Calculated properties

crystal, space group, case, functional, remark, hole mass (harmonic mean over directions) [m_e], energy relative to the unstrained cell [meV/atom], "mean in-plane stress, positive in tension [GPa]"
lead hexafluorosilicate, No. 148, (10-10) in-plane biaxial strain of +1%, PBEsol, doubtful: the cell may not be fully relaxed, 4.393, 0.563, 0.505